Simulation summary

| Compound | Symmetry | Functional | Formation energy [eV/atom] |
|---|---|---|---|
| AlB3F2O6Sr | P21/c, #14 | r²SCAN | -3.13 |
| Ba2Zn5Ge3 | Ibam | r²SCAN | -0.41 |
| MnRh3Zn3 | R-3m, #166 | r²SCAN | -0.39 |
| Hg2InLi2 | P4/mbm, #127 | r²SCAN | -0.32 |
| CCoGaSc2 | P4/mmm, #123 | r²SCAN | -0.53 |
| CrMo2Ta | F-43m, #216 | r²SCAN | 0.03 |
| Rb3Mg2US6 | C2/m | r2SCAN+rVV10 | -1.63 |
| BiInNa4O6 | C2, #5 | r²SCAN | -1.67 |
| GaSiTe4 | I-4, #82 | r2SCAN+rVV10 | -0.12 |
| Rh5RuTa4 | P-1, #2 | r²SCAN | -0.53 |
| CoFe2Pd9 | P4/mmm, #123 | r²SCAN | -0.10 |
| Cu2Li2PuSe4 | C2/m, #12 | r²SCAN | -1.07 |